* reaction HfH(NH2)CpCl2* → HfH(NH2)CpCl* + Cl* on Hf/N-terminated HfN(100): optB88-vdW//rev-vdW-DF2 (remark: the same calculation in rev-vdW-DF2 missed its lab check) activation energy from the adsorbed reactant 0.27 eV
* reaction Al(CH3CH(CH2)CH3)3* → Al(CH3CH(CH2)CH3)2* + CH3CH(CH2)CH3* on Al/Ni-terminated NiAl(110) precovered with 1.8 CH3CH(CH2)CH3 per nm², 1.64 nm² surface supercell: rev-vdW-DF2 (remark: this method missed its lab check on clean surfaces' barriers; an adsorbed state may be short-lived) activation energy from the adsorbed reactant 0.13 eV
* cleavage of TiF4* into TiF3* + F* on an Al3Ti(110) slab terminated by Al and pre-covered by 7.1 CH3 per nm², 1.4 nm² surface supercell: optB88-vdW//rev-vdW-DF2 (remark: the same calculation in rev-vdW-DF2 missed its lab check on clean surfaces' barriers; the surface itself rearranges; the layer rearranges into a lower form than its reference; an adsorbed state may be short-lived; the layer has a lower arrangement that the search missed; counts from the reactant's rearranged layer; the top may be too high, as its layer is in a higher form than the reactant's; the search may have missed a lower arrangement of the layer; the layer is metastable) activation energy from the adsorbed reactant 1.33 eV
* the reaction SiH2N(CH3)2* → N(CH3)2* + SiH2* on Co/Si-terminated CoSi2(110): r²SCAN+rVV10//rev-vdW-DF2 (remark: the same calculation in rev-vdW-DF2 missed its lab check; the saddle has no imaginary mode on a rigid slab; the barrier may be too low, as DFT didn't follow the whole path) activation energy from the adsorbed reactant 0.78 eV
* dissociation of Ru(cyclo[C(CHCH3)CHCHCHCHCH])(CHD)* into Ru(CHD)* and cyclo[C(CHCH3)CHCHCHCHCH]* on the Ru(0001) surface, chd: 1,3-cyclohexadiene: r²SCAN+rVV10//rev-vdW-DF2 (remark: the same calculation in rev-vdW-DF2 missed its lab check; an adsorbate's ring lies on the surface, and has nearly left its metal; the barrier may be too low, as DFT didn't follow the whole path) activation energy from the adsorbed reactant 0.36 eV
* the reaction SiClF3* → SiClF2* + F* on Si-terminated Mo5Si3(110): r²SCAN+rVV10//rev-vdW-DF2 (remark: the same calculation in rev-vdW-DF2 missed its lab check; DFT didn't follow the whole path) activation energy from the adsorbed reactant 0.83 eV, apparent activation barrier, referenced to the gas-phase reactant 0.52 eV
* SiBr3CH3_ad → SiBr3_ad + CH3_ad on ZrSi2(021) (Si-term., c < a < b): r²SCAN+rVV10//rev-vdW-DF2 (remark: the same calculation in rev-vdW-DF2 missed its lab check; only an estimate, as no saddle converged; further bonds break past the saddle) activation energy from the adsorbed reactant 1.27 eV, apparent activation barrier, referenced to the gas-phase reactant 0.76 eV
* reaction NiCp(NO)* → Ni(Cp)* + NO* on Si-terminated NiSi2(111) precovered with 5.2 I per nm², 1.15 nm² surface supercell: rev-vdW-DF2 (remark: this method missed its lab check on clean surfaces' barriers; an adsorbed state may be short-lived) activation energy from the adsorbed reactant 0.51 eV
* surface reaction Nb(CH3)3Cl2(a) → Nb(CH3)2Cl2(a) + CH3(a) on Si-terminated NbSi2(10-12) with I preadsorbed at 5.2 atoms nm⁻², 1.53 nm² surface supercell: r²SCAN+rVV10//rev-vdW-DF2 (remark: the same calculation in rev-vdW-DF2 missed its lab check on clean surfaces' barriers; the layer rearranges into a higher form than its reference, and a lower one may exist) activation energy from the adsorbed reactant 2.43 eV, apparent activation barrier, referenced to the gas-phase reactant 1.74 eV
* I abstraction from adsorbed SiI2N(C(CH3)(NCH(CH3)2))(CH(CH3)2) to give adsorbed SiIN(C(CH3)(NCH(CH3)2))(CH(CH3)2) and adsorbed I on the Ni/Si-terminated NiSi(010) surface (axes b < a < c): rev-vdW-DF2 (remark: this method missed its lab check) activation energy from the adsorbed reactant 0.05 eV
* splitting of surface-bound Rh(C2H4)2(acac) into Rh(C2H4)2* and acac* at Rh(100), acac: acetylacetonate: rev-vdW-DF2 (remark: this method missed its lab check; DFT didn't follow the whole path) activation energy from the adsorbed reactant 0.79 eV, apparent activation barrier, referenced to the gas-phase reactant -2.25 eV
* the reaction CCO* → C2* + O* on Ir(100): optB88-vdW//rev-vdW-DF2 (remark: the same calculation in rev-vdW-DF2 missed its lab check) activation energy from the adsorbed reactant 2.52 eV
* dissociation of adsorbed Si(CH3)2(CHCH2) into adsorbed Si(CH3)(CHCH2) and CH3 on Al/Cu-terminated η2-CuAl(001) (axis setting b < c < a): r²SCAN+rVV10//rev-vdW-DF2 (remark: the same calculation in rev-vdW-DF2 missed its lab check; the saddle has no imaginary mode on a rigid slab; the surface itself rearranges) activation energy from the adsorbed reactant 1.28 eV
* dissociation of adsorbed C2H6 into 2 adsorbed CH3 on Pt(111): rev-vdW-DF2 (remark: this method missed its lab check) activation energy from the adsorbed reactant 2.26 eV, apparent activation barrier, referenced to the gas-phase reactant 1.97 eV
* reaction AlH(CH3)2* → AlH(CH3)* + CH3* on Al/Sc-terminated Al3Sc(111) precovered with 2.5 (MeCp) per nm², 2.03 nm² surface supercell: r²SCAN+rVV10//rev-vdW-DF2 (remark: the same calculation in rev-vdW-DF2 missed its lab check on clean surfaces' barriers; the surface itself rearranges; the layer rearranges into a higher form than its reference, and a lower one may exist; may include a further rebuilding of the surface) activation energy from the adsorbed reactant 0.57 eV
* the reaction Co(CH3CH(CH2)NC(CH3)NCH(CH3)CH3)(iPr-amd)* → Co(iPr-amd)* + CH3CH(CH2)NC(CH3)NCH(CH3)CH3* on Co(0001), iPr-amd: N,N'-diisopropylacetamidinate: r²SCAN+rVV10//rev-vdW-DF2 (remark: the same calculation in rev-vdW-DF2 missed its lab check; its magnetic state may differ from rev-vdW-DF2's; the barrier may be far too high, as the path may not begin at the reactant's lowest pose) activation energy from the adsorbed reactant 0.55 eV
* the reaction CH3OH* → CH3* + OH* on Mo(110) precovered with 2.3 (EtCp) per nm², 1.75 nm² cell: rev-vdW-DF2 (remark: this method missed its lab check on clean surfaces' barriers) activation energy from the adsorbed reactant 1.12 eV, ETS − E(separately adsorbed products) 3.04 eV, apparent activation barrier, referenced to the gas-phase reactant 0.64 eV
* TiSi2(111) surface reaction Ti(CH3)Cl3* → Ti(CH2)Cl3* + H* (C54 structure, Si-terminated slab, 17.6 at./nm² of preadsorbed Ti), 1.36 nm² surface supercell: optB88-vdW//rev-vdW-DF2 (remark: the same calculation in rev-vdW-DF2 missed its lab check on clean surfaces' barriers; the program warned about an electronic state; it may split as it lands) activation energy from the adsorbed reactant 0.44 eV
* SiH3Cl* → SiH2Cl* + H* step on CsCl-type RuSi(110) with Ru/Si termination and a CO precoverage of 6.2 nm⁻², 0.97 nm² surface supercell: r²SCAN+rVV10//rev-vdW-DF2 (remark: the same calculation in rev-vdW-DF2 missed its lab check on clean surfaces' barriers; it may split as it lands) activation energy from the adsorbed reactant 0.67 eV
* splitting of adsorbed Si3H8 into adsorbed SiH3SiH2SiH2 and one hydrogen adatom on the silicon-terminated (210) face of HfSi (axis lengths b < c < a): rev-vdW-DF2 (remark: this method missed its lab check; an adsorbate has partly split) activation energy from the adsorbed reactant 0.26 eV
* surface reaction Ta(CH3)3Cl2(a) → Ta(CH3)2Cl2(a) + CH3(a) on Si-terminated TaSi2(10-12) with Cl preadsorbed at 7.9 atoms nm⁻², 1.53 nm² surface supercell: RPBE//rev-vdW-DF2 (remark: the surface itself rearranges; the layer rearranges into a lower form than its reference; counts from the reactant's rearranged layer; the top may be too high, as its layer is in a higher form than the reactant's; may include a further rebuilding of the surface; DFT didn't follow the whole path; the reactant is unbound in this method, so this means little) activation energy from the adsorbed reactant 1.48 eV
* the reaction RhCl(CO)* → RhCl* + CO* on Si-terminated MnP-type RhSi(011) (axes b < a < c) precovered with 15.2 Si per nm², 1.58 nm² cell: r²SCAN+rVV10//rev-vdW-DF2 (remark: the same calculation in rev-vdW-DF2 missed its lab check on clean surfaces' barriers; an adsorbed state may be short-lived; the barrier may be too high, as the path starts above the reactants' lowest state) activation energy from the adsorbed reactant 1.19 eV
* RuO4* → RuO3* + O* on Al/Ru-terminated RuAl(110): RPBE//rev-vdW-DF2 (remark: it probably has a faster way to split; further bonds break past the saddle) activation energy from the adsorbed reactant 0.25 eV, apparent activation barrier, referenced to the gas-phase reactant -3.86 eV
* reaction AlH3(N(CH3)3)* → AlH2(N(CH3)3)* + H* on Al/Rh-terminated RhAl(110) precovered with 5.9 Cl per nm², 1.01 nm² surface supercell: r²SCAN+rVV10//rev-vdW-DF2 (remark: the same calculation in rev-vdW-DF2 missed its lab check on clean surfaces' barriers; the layer rearranges into a higher form than its reference, and a lower one may exist) activation energy from the adsorbed reactant 0.21 eV, apparent activation barrier, referenced to the gas-phase reactant -2.98 eV, transition-state energy relative to that on the clean surface, both referenced to the gas phase 0.57 eV